Simulation summary

amorphous TiSi2O6, one CO molecule, at one cell's lowest site, centred 2.92 Å from the nearest atom of the undisturbed glass, closest contact C to Ti 2.50 Å / PBE0-D3(BJ) on r2SCAN+rVV10 geometries (remark: not checked against measurements; a learned potential made the glass; bonds of the glass change) / ΔE_sol (free gas → dissolved state, negative if exothermic): -0.24 eV
TiSi (Pnma), Be on Si's site, rich limits set by the pure elements or spontaneous vacancies, ignoring other compounds / optB86b-vdW on r2SCAN geometries (remark: not checked against measurements) / heat of solution of bulk beryllium at the Ti-rich limit: -0.76 eV / heat of solution of bulk beryllium at the Si-rich limit: 0.79 eV
trigonal Nb2N (P-31m, no. 162), substitutional Sc impurity at the Nb site / RPBE on r2SCAN geometries (remark: not checked against measurements) / Sc impurity formation energy, referenced to bulk Sc and bulk Nb: -0.59 eV
orthorhombic Ni2Si (Pnma, no. 62), Br interstitial, most stable site, Br taken from Br2 gas / PBEsol on rescaled r2SCAN geometries (remark: not checked against measurements; the whole cell distorts with the interstitial, so it may depend much on the cell's size; the small cell strains the interstitial, raising its energy) / solution energy E_sol excluding zero-point energy: 7.10 eV / solution energy including r2SCAN zero-point energy: 7.12 eV
cubic Mo3Si (Pm-3n, no. 223), Rh interstitial / PBEsol on r2SCAN geometries (remark: not checked against measurements) / Rh defect formation energy (reference: elemental bulk Rh): 5.98 eV
additional rhodium atom in the amorphous Ta3N5 matrix, charge +1, Fermi level at mid-gap, mean over cells' lowest sites / PBEsol on r2SCAN geometries (remark: not checked against measurements; a learned potential made the glass) / formation energy in the Rh-rich limit (bulk Rh reference): -0.40 eV / dissolution energy with respect to a free Rh atom: -7.08 eV
cubic HfN (Fm-3m, no. 225), substitutional Zr impurity at the Hf site, rich limits set by the pure elements or spontaneous vacancies, ignoring other compounds / optB86b-vdW on r2SCAN geometries (remark: not checked against measurements) / heat of solution of bulk zirconium at the Hf-rich limit: -0.50 eV / heat of solution of bulk zirconium at the N-rich limit: -2.16 eV
orthorhombic MoN (Pnma, no. 62), substitutional Na impurity at the Mo site / optB86b-vdW on r2SCAN geometries (remark: not checked against measurements; the perfect host can distort, which makes this less sure) / Na impurity formation energy, referenced to bulk Na and bulk Mo: 0.86 eV